Simulation summary

TiO$_{2}$ (anatase, 24 f.u.) with 2 of the Ti sites occupied by Y and 1 of the O sites vacant, lowest-energy configuration found, zero stress, space group Pm, axes of the ideal anatase cell with a ≤ b; PBEsol on r2SCAN+rVV10 geometries (remark: not checked against measurements); average titanium Born charge along a: 6.10 e; avg. Ti Born effective charge (BEC, bb component): 6.33 e; mean Z*$_{cc}$(Ti): 5.51 e; average yttrium Born charge along a: 3.47 e; avg. Y Born effective charge (BEC, bb component): 4.53 e; mean Z*$_{cc}$(Y): 4.26 e
the reaction CH3OH* → CH3O* + H* on Rh(211) precovered with 1.7 (EtCp) per nm², 1.78 nm² cell; r2SCAN+rVV10//rev-vdW-DF2 (remark: the same calculation in rev-vdW-DF2 missed its lab check on clean surfaces' barriers; any barrier to entering the layer is left out; the slab's lower magnetic state isn't used); E$_{TS}$ − E(gas-phase reactant): -0.32 eV